Calculated properties

According to DFT (r2SCAN), ScCo2Ni4 in I4/mmm has a bulk modulus of 176 GPa.